Simulation summary

We ran SevenNet-0 (machine-learned potential) on PdIn2 in I4/mcm and found that its mean atomic volume is 21.6 Å3/atom. When Mg6HfO8 in Fm-3m is calculated with DFT-r2SCAN (remark: doubtful), the orientationally averaged effective hole mass (harmonic average) is 1.950 m₀. When Mg2PbSiP4 in I-4 is calculated with DFT-r2SCAN (remark: without LO-TO splitting), the highest Γ-point phonon frequency is 459 cm⁻¹. We ran HISS on Cu2HgGeS2Te2 in Fmm2 and found that its mean atomic volume is 24.1 Å3/atom. When AuS2 in Pa-3 is calculated with r2SCAN+SOC, the calculated bandgap energy is 0.00 eV. We ran HSE03 on TiCuAl6 in Fm-3m and found that its B_0 is 106 GPa. When HBr phase III (under 1 GPa pressure) is calculated with HSE06+D3, the min. optical phonon freq. at Γ (imag. as negative) is 48.57 cm⁻¹. When ordered Cd0.75Zn0.25S0.5Te0.5 in P3m1 (under 1.5 GPa pressure) is calculated with Stillinger-Weber (force field), the min. optical phonon freq. at Γ (imag. as negative) is 44.33 cm⁻¹. When MgS in P63mc (under 10 GPa pressure) is calculated with DFT-r2SCAN, the min. optical phonon freq. at Γ (imag. as negative) is 17.56 cm⁻¹, the direction-averaged optical dielectric constant is 3.835, the directionally averaged long-wavelength refractive index is 1.958 and the optical anisotropy Δn (n_e − n_o) is 0.003. Experimentally, MgS (Fm-3m) at ambient pressure has a refractive index of 2.268 (at 589 nm, 298 K). Experimentally, MgS (rock-salt, Fm-3m) at ambient pressure has an electronic permittivity of 5.11. We ran LDA (VWN) on Na2LaYSe4 in P2/m (remark: doubtful) and found that its CBM effective mass is 0.55 m₀. We ran PET-OMAD-S (machine-learned potential) on Ge3Sn6C in R3m (at 1.5 GPa) and found that its min. optical phonon freq. at Γ (imag. as negative) is 24.33 cm⁻¹. When Mg3Te2Se in Immm is calculated with DFT-PBEsol (remark: without LO-TO splitting), the highest Γ-point phonon frequency is 228 cm⁻¹.